Simulation summary

Formula; Space group; Case; Method; net spin moment [Bohr magnetons per atom]
Mn3Pt2PdNi6; Pmm2; -; r²SCAN; 1.3
BaInVF6; P3m1; spins up-up-down; HSE12; 0.1